Calculated properties

With ωB97M-V without VV10//ωB97X-D3(BJ), we obtain for gaseous WF5(NH2) (name: amidopentafluorotungsten) a μ_tot of 3.89 D.